r²SCAN+rVV10 gives a 4-atom Zn nanocluster on the (101) face of α-cristobalite SiO2 carrying 2.4 Me3SiO groups/nm² and 2.4 OH groups/nm² (lowest-energy structure found, unreacted with the surface) (remark: this method missed its lab check) an excess energy per atom relative to the bulk metal of 1.24 eV, an Eb/n relative to isolated gas-phase atoms (positive = bound) of 0.45 eV and a fragmentation energy, N → 2 + 2 atoms, both fragments adsorbed of 0.84 eV.
DFT-PBEsol predicts that Mo_3 cluster on the clean m-ZrO2(-111) surface (lowest-energy structure found, unreacted with the surface) (remark: the same calculation in r2SCAN+rVV10 missed its lab check; a much lower form may have been missed; the flat form isn't level) has an excess energy per atom relative to the bulk metal of 2.88 eV and an Eb/n relative to isolated gas-phase atoms (positive = bound) of 4.24 eV.